Calculated properties

formula, system, theory, remark, result
low-cristobalite SiO2(101) carrying 4.9 single (Q³) SiOH groups per 100 Å², "reaction O-H* + W(NtBu)2(NMe2)2 → O-W(NtBu)(NHtBu)(NMe2)2* (addition across a double bond), 1.63 nm² cell", HSE06-D3(BJ)//r²SCAN+rVV10, -, "calculated gap of the thin slab with its surface states (before the step) 7.76 eV; highest occupied level of the slab (before the step, relative to vacuum) -9.20 eV; lowest unoccupied level of the slab (before the step, relative to vacuum) -1.44 eV; calculated gap of the thin slab with its surface states (with the products adsorbed) 4.18 eV"
"hydroxylated α-Al2O3(1-102), with 4.1 terminal OH and 4.1 bridging OH per nm²", "etch step *Al + *OH + HI(g) → *Al-I + H2O(g) (HI turning OH into H2O), 1.22 nm² cell", HSE06-D3(BJ)//r²SCAN+rVV10, -, "calculated gap of the thin slab with its surface states (before the step) 6.15 eV; highest occupied level of the slab (before the step, relative to vacuum) -7.38 eV; lowest unoccupied level of the slab (before the step, relative to vacuum) -1.23 eV; calculated gap of the thin slab with its surface states (after the step, with any gaseous product gone) 4.74 eV; highest occupied level of the slab (after the step, with any gaseous product gone, relative to vacuum) -6.63 eV; lowest unoccupied level of the slab (after the step, with any gaseous product gone, relative to vacuum) -1.89 eV"
β-Si3N4(0001) with 6.0 F and 6.0 NH per nm², "etch step (*N)2(*NH)SiF + CH3F(g) → (*N)2SiF2 + *NH(CH3) (CH3F breaking the Si-N back bond (to *NH)), 1.50 nm² cell", HSE06-D3(BJ)//r²SCAN+rVV10, one edge is a state of the slab's back; the path runs on past a lower adduct, calculated gap of the thin slab with its surface states (with the products adsorbed) 4.97 eV
H-covered Ge(110) with one adatom bound to each topmost Ge, "etch step (*Ge)(*GeH)2Ge• + CF3I(g) → (*Ge)(*GeH)2GeI + CF3(g) (the dangling bond taking I from CF3I), 1.36 nm² cell", HSE06-D3(BJ)//r²SCAN+rVV10, "its k-points omit Γ, so the gap may be too wide", "calculated gap of the thin slab with its surface states (before the step) 1.15 eV; highest occupied level of the slab (before the step, relative to vacuum) -5.03 eV; lowest unoccupied level of the slab (before the step, relative to vacuum) -3.88 eV; calculated gap of the thin slab with its surface states (after the step, with any gaseous product gone) 2.41 eV; highest occupied level of the slab (after the step, with any gaseous product gone, relative to vacuum) -5.38 eV; lowest unoccupied level of the slab (after the step, with any gaseous product gone, relative to vacuum) -2.97 eV"
pristine (11-20) facet of AlN, "neutral Be atom on Al's site, 1.07 nm² cell", HSE06-D3(BJ)//r²SCAN+rVV10, "includes a rearrangement of the surface; its electronic state is in doubt; its k-points omit Γ, so the gap may be too wide", "calculated gap of the thin slab with its surface states (with Be in the third atomic layer) 0.50 eV; highest occupied level of the slab (with Be in the third atomic layer, relative to vacuum) -5.91 eV; lowest unoccupied level of the slab (with Be in the third atomic layer, relative to vacuum) -5.41 eV"
a-InGaZnO4 surface with an areal OH density of 6.9 × 10¹⁴ cm⁻², "reaction OH* + MeOH → OMe* + H2O (surface group's replacement), 1.16 nm² cell", HSE06-D3(BJ)//r²SCAN+rVV10, one patch of a glass that a learned potential made, "calculated gap of the thin slab with its surface states (before the step) 3.01 eV; highest occupied level of the slab (before the step, relative to vacuum) -6.69 eV; lowest unoccupied level of the slab (before the step, relative to vacuum) -3.68 eV; calculated gap of the thin slab with its surface states (at the transition state) 2.99 eV; calculated gap of the thin slab with its surface states (after the step, with any gaseous product gone) 3.04 eV; highest occupied level of the slab (after the step, with any gaseous product gone, relative to vacuum) -6.67 eV"
clean anatase-TiO2(101), "reaction Zr(NMe2)4 → Zr(NMe2)3* + NMe2* (dissociative adsorption), 1.16 nm² cell", HSE06-D3(BJ)//r²SCAN+rVV10, crowded by its periodic images; the saddle covers only a later part of the step, calculated gap of the thin slab with its surface states (at the transition state) 2.17 eV
bare HfO2(-111) in the monoclinic phase, "reaction ZnEt2 → ZnEt* + Et* (dissociative adsorption), 1.31 nm² cell", HSE06-D3(BJ)//r²SCAN+rVV10, -, "calculated gap of the thin slab with its surface states (before the step) 5.61 eV; highest occupied level of the slab (before the step, relative to vacuum) -7.55 eV; lowest unoccupied level of the slab (before the step, relative to vacuum) -1.94 eV; calculated gap of the thin slab with its surface states (at the transition state) 4.24 eV; calculated gap of the thin slab with its surface states (with the products adsorbed) 4.12 eV"
"bare Si0.5Ge0.5(100), with buckled dimers (p(2×2))", "etch step (*Ge)(*GeF)(*Si)SiF → the surface without it + SiF2(g) (SiF2 leaving, with its neighbour's F; once the site has reacted with 1 F2), 1.22 nm² cell", r²SCAN+rVV10, "its k-points omit Γ, so the gap may be too wide; one random arrangement of the alloy", calculated gap of the thin slab with its surface states (before the step) 0.66 eV
(2×1)-reconstructed Si(100) surface with each dimer atom capped by a single F, "etch step (*Si)2SiF2 + Cl2(g) → (*Si)SiClF2 + *SiCl (Cl2 breaking the Si-Si back bond; once the site has reacted with 1 F2), 1.18 nm² cell", HSE06-D3(BJ)//r²SCAN+rVV10, "its k-points omit Γ, so the gap may be too wide", "calculated gap of the thin slab with its surface states (before the step) 1.91 eV; highest occupied level of the slab (before the step, relative to vacuum) -7.13 eV; lowest unoccupied level of the slab (before the step, relative to vacuum) -5.22 eV; calculated gap of the thin slab with its surface states (at the transition state) 1.52 eV"
"AlN (0001) surface, H-covered", "reaction N2H4(g) + H* → N2H3* + H2(g) (exchange with a surface group; the molecule's H atom bonds to the surface group's H atom, and the rest of the molecule stays on the surface) at a surface Al atom, H on three top atoms in four, 1.00 nm² cell", HSE06-D3(BJ)//r²SCAN+rVV10, "its k-points omit Γ, so the gap may be too wide", "calculated gap of the thin slab with its surface states (before the step) 4.84 eV; highest occupied level of the slab (before the step, relative to vacuum) -8.65 eV; lowest unoccupied level of the slab (before the step, relative to vacuum) -3.81 eV; calculated gap of the thin slab with its surface states (at the transition state) 5.08 eV"
H-covered 4H-SiC(000-1) with one adatom bound to each topmost C, "etch step (*Si)CH3 + *Si-H → *Si-*Si + CH4(g) (CH4 leaving, with a neighbour's H; once the site has reacted with 2 H2), 0.98 nm² cell", r²SCAN+rVV10, on the hexagonally stacked one of this polytype's two terraces, calculated gap of the thin slab with its surface states (before the step) 2.88 eV; calculated gap of the thin slab with its surface states (at the transition state) 1.83 eV
pristine (11-20) facet of AlN, "neutral Sb atom on N's site, 1.07 nm² cell", HSE06-D3(BJ)//r²SCAN+rVV10, "includes a rearrangement of the surface; its k-points omit Γ, so the gap may be too wide", "calculated gap of the thin slab with its surface states (with Sb in the top atomic layer) 3.65 eV; highest occupied level of the slab (with Sb in the top atomic layer, relative to vacuum) -5.97 eV; lowest unoccupied level of the slab (with Sb in the top atomic layer, relative to vacuum) -2.31 eV; calculated gap of the thin slab with its surface states (with Sb in the second atomic layer) 2.76 eV; highest occupied level of the slab (with Sb in the second atomic layer, relative to vacuum) -5.04 eV; lowest unoccupied level of the slab (with Sb in the second atomic layer, relative to vacuum) -2.28 eV"